Simulation summary

[r2SCAN molecular dynamics] (-111)-oriented hydroxylated monoclinic HfO2 with 2.3 terminal OH per nm² and 2.3 bridging OH per nm², one impact of a neutral 25 eV Ar atom, normal-incidence trajectory, lateral offset 0.89 Å from O (1.8 Å below top) and 1.97 Å from O (1.3 Å below top), T = 0 K, depths from the top host atom (positive into the slab) (remark: the total energy wasn't well conserved; one trajectory, not a mean): gain in potential energy (at 1.2 fs) = -0.03 eV, gain in potential energy (at 7.1 fs) = -0.05 eV, gain in potential energy (at 13 fs) = 0.15 eV, gain in potential energy (at 18.9 fs) = 1.58 eV, gain in potential energy (at 26.3 fs) = 8.31 eV, gain in potential energy (at 33.4 fs) = 13.21 eV